Calculated properties

Formula & Symmetry & Case & Functional & Remark & Density of states within about 0.2 eV of the Fermi level [states/eV per atom] \\
\hline
W$_2$IrPt & P4/mmm & (110) surface, slab thickness = 9.6 Å & DFT (LDA) & doubtful & 0.888 \\
RhPdZnGa & F-43m & (110) surface, 8.5 Å film & DFT-PBEsol & doubtful & 0.381 \\